DFT results

Lu₂Pd₂Pb (P4/mbm) / DFT-r2SCAN / percent change of axes for 1 percent of volume (a) 0.32 / percent change of axes for 1 percent of volume (c) 0.37
Ni₂Co₃O₈ (P1̄) / r2SCAN+U (remark: In frozen waves, with the same functional and other k-points, the mode nearest to the one at 129 cm⁻¹ lies at 149, so that frequency is doubtful) / percent change of axes for 1 percent of volume (a) 0.28 / percent change of axes for 1 percent of volume (b) 0.46 / percent change of axes for 1 percent of volume (c) 0.48
WMoSeS3 (P3m1) / r2SCAN+rVV10 / percent change of axes for 1 percent of volume (a) 0.11 / percent change of axes for 1 percent of volume (c) 0.79
β-calcium chromite / r2SCAN+U / percent change of axes for 1 percent of volume (a) 0.38 / percent change of axes for 1 percent of volume (b) 0.32 / percent change of axes for 1 percent of volume (c) 0.29
Gd₂HfO₅ (C2/c) / DFT-r2SCAN / percent change of axes for 1 percent of volume (a) 0.18 / percent change of axes for 1 percent of volume (b) 0.34 / percent change of axes for 1 percent of volume (c) 0.42
Sb₂Se (P3̄m1) / r2SCAN+rVV10 / percent change of axes for 1 percent of volume (a) 0.08 / percent change of axes for 1 percent of volume (c) 0.85
Ti₄GaC₂ (Cmcm) / DFT-r2SCAN / percent change of axes for 1 percent of volume (a) 0.30 / percent change of axes for 1 percent of volume (b) 0.34 / percent change of axes for 1 percent of volume (c) 0.36
Pd₂Zn (Pnma) / DFT-r2SCAN / percent change of axes for 1 percent of volume (a) 0.37 / percent change of axes for 1 percent of volume (b) 0.33 / percent change of axes for 1 percent of volume (c) 0.30
MgIrF₆ (R3̄) / DFT-r2SCAN / percent change of axes for 1 percent of volume (a) 0.52 / percent change of axes for 1 percent of volume (c) -0.03
Ti3Si2 (P4/mbm) / DFT-r2SCAN / percent change of axes for 1 percent of volume (a) 0.26 / percent change of axes for 1 percent of volume (c) 0.49
Pt₃In₂ (P6₃/mmc) / DFT-r2SCAN / percent change of axes for 1 percent of volume (a) 0.26 / percent change of axes for 1 percent of volume (c) 0.49
BaBiSbO₆ (P3̄1c) / DFT-r2SCAN / percent change of axes for 1 percent of volume (a) 0.16 / percent change of axes for 1 percent of volume (c) 0.67
copper germanium sulfide (Imm2) / DFT-r2SCAN / percent change of axes for 1 percent of volume (a) 0.37 / percent change of axes for 1 percent of volume (b) 0.31 / percent change of axes for 1 percent of volume (c) 0.31
Ba₄In₂Te₂S₅ (P4/mbm) / r2SCAN+rVV10 / percent change of axes for 1 percent of volume (a) 0.37 / percent change of axes for 1 percent of volume (c) 0.27
titanium monotelluride (P6₃/mmc) / DFT-r2SCAN / percent change of axes for 1 percent of volume (a) 0.49 / percent change of axes for 1 percent of volume (c) 0.03
Ba₂VO₄ (P2₁/c) / r2SCAN+U / percent change of axes for 1 percent of volume (a) 0.43 / percent change of axes for 1 percent of volume (b) 0.22 / percent change of axes for 1 percent of volume (c) 0.27
Sc2O2S (P63/mmc) / DFT-r2SCAN / percent change of axes for 1 percent of volume (a) 0.34 / percent change of axes for 1 percent of volume (c) 0.33
beryllium diphosphide (C2/c) / DFT-r2SCAN / percent change of axes for 1 percent of volume (a) 0.33 / percent change of axes for 1 percent of volume (b) 0.33 / percent change of axes for 1 percent of volume (c) 0.33
silver nitrite (Imm2) / r2SCAN+rVV10 / percent change of axes for 1 percent of volume (a) 0.78 / percent change of axes for 1 percent of volume (b) 0.19 / percent change of axes for 1 percent of volume (c) 0.03
MnP-type palladium monosilicide / DFT-r2SCAN / percent change of axes for 1 percent of volume (a) 0.31 / percent change of axes for 1 percent of volume (b) 0.47 / percent change of axes for 1 percent of volume (c) 0.23
MnGaAlSe₄ (I4̄) / r2SCAN+rVV10 / percent change of axes for 1 percent of volume (a) 0.37 / percent change of axes for 1 percent of volume (c) 0.25
ZnMoN2 (P63mc) / DFT-r2SCAN / percent change of axes for 1 percent of volume (a) 0.37 / percent change of axes for 1 percent of volume (c) 0.25
LuAu2 (I4/mmm) / DFT-r2SCAN / percent change of axes for 1 percent of volume (a) 0.39 / percent change of axes for 1 percent of volume (c) 0.22
C40 vanadium disilicide (P6₄22) / DFT-r2SCAN / percent change of axes for 1 percent of volume (a) 0.36 / percent change of axes for 1 percent of volume (c) 0.28